{"formula": "polar Pca21 ZrO₂ containing 6.25 Al atoms per 100 cation sites and 1.56 compensating vacancies per 100 O sites (dopants successively filling adjacent cation sheets normal to [001])", "case": "uniform switching with interconversion of polar and spacer layers, Zr₃₀Al₂O₆₃ supercell, no external stress", "xc": "HSE06 on r2SCAN+rVV10 geometries", "remark": "not checked against measurements", "ferroelectric switching energy barrier [meV per formula unit]": 31.7}
{"formula": "(101̄4) MnCl₂", "case": "top Mn atom (originally bonded to 5 Cl) carrying 1 THF, simulation cell with a 1.58 nm² cross-section parallel to the surface", "xc": "r2SCAN+rVV10", "QTAIM charge of the Mn atom [e]": 1.46, "total Bader charge on the ligands [e]": 0.05, "outward displacement of the Mn atom [Å]": 0.29, "shortest Mn–surface bond length [Å]": 2.46, "number of remaining Mn–surface bonds": 5}
{"formula": "amorphous ternary oxide containing indium and gallium in a mole ratio of 1 to 5", "case": "O atom (neighbours Ga at 1.88 Å (which has 5 O), Ga at 1.91 Å (4 O), Ga at 2.00 Å (4 O); 2.5 Å from the defect) at interstitial H (charge -1; as H on metal; nearest metals Ga at 1.6 Å, Ga at 2.3 Å, Ga at 2.4 Å, Ga at 2.8 Å and Ga at 3.0 Å)", "xc": "LAK ΔSCF on r2SCAN geometries", "remark": "not checked against measurements; a learned potential made the glass; usually not the lowest form at this charge; without the cell's charged background, about 0.2 eV higher per unit of positive charge", "O 1s binding energy relative to the average for oxygen in the defect-free film [eV]": -0.49}
{"formula": "amorphous In-Ga-Zn oxide (In:Ga:Zn = 2:1:3)", "case": "Zn atom (bonded to 4 O; 3.34 Å from the defect) at interstitial H (charge -1; as H on metal; nearest metals Zn at 1.7 Å, In at 1.8 Å, Zn at 2.7 Å, Zn at 2.8 Å and Zn at 3.0 Å)", "xc": "DFT-r2SCAN", "remark": "not checked against measurements; a learned potential made the glass; usually not the lowest form at this charge; includes a lasting rearrangement of the glass; without the cell's charged background, about 0.2 eV higher per unit of positive charge; with the core hole its sign may differ", "initial-state zinc 1s core-electron binding energy minus its mean value in the film without defects [eV]": 0.39, "Zn 1s binding energy shift in the initial-state approximation, relative to the same atom without the defect [eV]": -0.02}
{"formula": "oxygen vacancy near the a-SiO₂/β-Ga₂O₃(2̄01) interface", "case": "2.9 Å into β-Ga₂O₃ from interface 1, site bonded to 4 Ga", "xc": "DFT-HSE06", "remark": "one site in one model; one charge is only metastable; this method missed its lab check; includes rebonding", "vertical level above valence band of β-Ga2O3 (charge -1 to 0) [eV]": 2.39, "relaxation energy after the vertical transition from charge -1 to 0 [eV]": 1.86, "total mass-weighted displacement, 0/-1 [amu^½ Å]": 15.3}
{"formula": "amorphous multicomponent oxide with In, Ga and Zn cations in a mole ratio of 5:1:3", "case": "O atom (bonded to 2 In and 2 Zn; 2.75 Å from the defect) at two interstitial H from a split H2 (charge 0; as one H on metal and a hydroxyl; the metals nearest to either H are Zn at 1.7 Å, Zn at 2.0 Å, In at 2.5 Å, In at 2.6 Å and In at 2.6 Å)", "xc": "DFT-r2SCAN", "remark": "not checked against measurements; a learned potential made the glass; with the core hole its sign may differ", "initial-state oxygen 1s core-electron binding energy minus its mean value in the film without defects [eV]": -0.33, "O 1s binding energy shift in the initial-state approximation, relative to the same atom without the defect [eV]": -0.25}
{"formula": "HCOOH* → COOH* + H* on Ru(0001) with 1.9 nm⁻² of preadsorbed 1,3-cyclohexadiene", "case": "1.59 nm² cell, chd: 1,3-cyclohexadiene", "xc": "harmonic transition-state theory on r2SCAN+rVV10//rev-vdW-DF2", "remark": "the same calculation in rev-vdW-DF2 missed its lab check on clean surfaces' barriers; any barrier to entering the layer is left out", "log10 of the reactive uptake coefficient at 300 °C, excluding site blocking by the layer": 0.0}
{"formula": "Al(iPr-amd)Cl2 adsorbed on Al/Cu-terminated η2-CuAl(001) (axes b < c < a)", "case": "iPr-amd: N,N'-diisopropylacetamidinate", "xc": "detailed balance with unit sticking on rev-vdW-DF2", "remark": "this method missed its lab check on binding energies", "log10 of the desorption rate constant in s⁻¹ at 200 °C": 2.0, "log10 of the desorption rate constant in s⁻¹ at 300 °C": 5.0, "log10 of the desorption rate constant in s⁻¹ at 400 °C": 7.1}
{"formula": "CO2 adsorbed on fluorinated rutile SnO2(110), with 4.7 terminal F and 4.7 bridging F per nm²", "case": "coverage 0.78 per nm², intact", "xc": "r2SCAN+rVV10", "adsorption-induced deformation energy of the surface [eV]": 0.01, "adsorbate preparation energy [eV]": 0.00, "interaction energy (E_int) of the distorted fragments, adsorbate and surface [eV]": -0.35, "dispersion component of the adsorption energy from the nonlocal correlation functional [eV]": -0.13, "change in vibrational zero-point energy (ZPE) due to adsorption [eV]": 0.02, "harmonic wavenumber of the highest-frequency adsorbate mode [cm-1]": 2417}
{"formula": "InGaZnO₄ (R3m) containing 3.1×10²¹ cm⁻³ of Sb_Zn defects (25% of Zn sites)", "case": "crystal with Ga and Zn in separate layers, ordered array of neutral dopants, lattice fixed at undoped r2SCAN, site symmetry 1, no SOC", "xc": "LAK on r2SCAN geometries", "remark": "not checked against measurements; the host is distorted throughout the cell; another form is close in energy, and other methods may prefer it; the valence band edge is ill-defined", "shift on doping of the fourth-lowest level into which the valence band edge splits [eV]": 0.454, "spectral weight of the fourth-lowest level into which the valence band edge splits [%]": 8}
{"formula": "reaction Ir(EtCp)(cod)* → Ir(cod)* + (EtCp)* on Ir(111) precovered with 5.6 CO per nm²", "case": "1.61 nm² cell, cod: 1,5-cyclooctadiene", "xc": "harmonic transition-state theory on RPBE//rev-vdW-DF2", "remark": "the barrier may be too high, as the path starts above the reactants' lowest state; any barrier to entering the layer is left out; DFT didn't follow the whole path; may be too fast, as any rise to the separated fragments isn't counted", "log10 of the reactive uptake coefficient at 300 °C, excluding site blocking by the layer": -28.9}
{"formula": "gaseous cyclopentanone", "xc": "binary-encounter-Bethe (BEB) theory on G0W0 levels//ωB97X-D3(BJ)", "remark": "not checked against measurements", "electron-impact TICS at 10 eV [Å²]": 0.0402, "electron-impact TICS at 12 eV [Å²]": 0.241, "electron-impact TICS at 15 eV [Å²]": 1.32, "electron-impact TICS at 20 eV [Å²]": 4.26, "electron-impact TICS at 30 eV [Å²]": 8.93, "electron-impact TICS at 50 eV [Å²]": 13.0}
{"formula": "amorphous ternary oxide containing indium and zinc in a mole ratio of 1 to 2", "case": "Zn atom (bonded to 4 O; to 5 O without the defect; 3.81 Å from the defect) at an O vacancy holding one H (charge +1; as H on metal; the missing O was bonded to 3 In and 2 Zn; nearest metals Zn at 1.9 Å, In at 2.1 Å, In at 2.5 Å, In at 2.7 Å and Zn at 2.7 Å)", "xc": "HSE06 on r2SCAN geometries", "remark": "such values missed their lab check; a learned potential made the glass", "⁶⁷Zn quadrupolar coupling constant C_Q [MHz]": 22.9}
{"formula": "transition state of the gas-phase abstraction Al(CH3CH(CH3)O)(CH3)2 + O → Al(CH3CH(CH3)O)(CH2)(CH3) + OH", "case": "triplet channel", "xc": "ωB97X-D3(BJ)", "length of the C-H bond being cleaved [Å]": 1.29, "C-H Mayer bond order (breaking bond)": 0.53, "d(O–H) of the forming bond [Å]": 1.21, "Mayer bond order between the bond-forming O and H atoms": 0.43}
{"formula": "Co (cobalt)", "sg": "P6₃/mmc", "case": "fully relaxed (0001)[21̄1̄0] shear deformation", "xc": "DFT-r2SCAN", "remark": "past the first instability in PBEsol", "true stress in shear at 11.4% strain [GPa]": 6.09, "true stress in shear at 12.2% strain [GPa]": 5.78, "true stress in shear at 14% strain [GPa]": 5.07}
{"formula": "Si-N bond breaking by H₂PO₄⁻(aq) in SiCN modeled as a Si(CH₃)(NH₂)₂-NHSiH₃ cluster", "case": "3 extra explicit H2O, [etchant] = 1 M, associative pathway", "xc": "ωB97M-V/SMD//B3LYP-D4", "remark": "this method missed its lab check", "reactant complex (RC) electronic energy relative to infinitely separated reactants [kJ mol⁻¹]": -52.9, "relative electronic energy of TS1 (Si–O bond forming, separated reactants = 0) [kJ mol⁻¹]": -47.0, "electronic energy of adduct IM1 with respect to the separated reactants [kJ mol⁻¹]": -90.1, "electronic energy of the second transition state (hydrogen transfer) with respect to the isolated reactants [kJ mol⁻¹]": -54.9, "electronic energy change on forming the second intermediate (an adduct) from the isolated reactants [kJ mol⁻¹]": -87.5, "ΔEel of the Si–N bond-breaking transition state TS3 vs. separated reactants [kJ mol⁻¹]": -66.5}